First-principles data

TaNb₂W₂ in #63, isolated La solute atom; r²SCAN; heat of solution of La: 2.81 eV; heat of solution of La at saturation: 2.81 eV; change of volume by one atom of La: 9.6 Å³
ScHf₃N in #31, isolated La solute atom; r²SCAN; heat of solution of La: 1.41 eV; heat of solution of La at saturation: 1.41 eV; change of volume by one atom of La: 8.8 Å³
ZrTa₂N in #129, isolated La solute atom; r²SCAN; heat of solution of La: 1.28 eV; heat of solution of La at saturation: 1.28 eV; change of volume by one atom of La: 10.9 Å³
W₂N in #194, isolated La solute atom; r²SCAN; heat of solution of La: 4.11 eV; heat of solution of La at saturation: 7.33 eV; change of volume by one atom of La: 11.3 Å³
hexagonal TaSi₂, isolated La solute atom; r²SCAN; heat of solution of La: 3.04 eV; heat of solution of La at saturation: 5.15 eV; change of volume by one atom of La: 20.2 Å³
HfNbC in #31, isolated La solute atom; r²SCAN; heat of solution of La: 2.95 eV; heat of solution of La at saturation: 2.95 eV; change of volume by one atom of La: 8.9 Å³
ScHfN₂ in #166, isolated La solute atom; r²SCAN; heat of solution of La: 0.03 eV; heat of solution of La at saturation: 1.88 eV; change of volume by one atom of La: 13.4 Å³
Zr₃N₂ in #167, isolated La solute atom; r²SCAN; heat of solution of La: 2.25 eV; heat of solution of La at saturation: 2.25 eV; change of volume by one atom of La: 9.9 Å³